Calculated properties

optB86b-vdW run on ZrSSe over SnSe₂ (Se, Zr and S planes from the bottom up) under AbC AbC-to-AbC BcA sliding, site letters run upward, cations lowercase and anions uppercase, layers constrained to equal in-plane lattice constants (remark: not checked against measurements) finished: cell parameter a = 3.766 Å, shift in the vacuum electrostatic potential step, Δ(V_above − V_below) = 56.1 mV, switchable 2D polarisation (half the magnitude of the change in vertical dipole per unit area) = 0.248 pC/m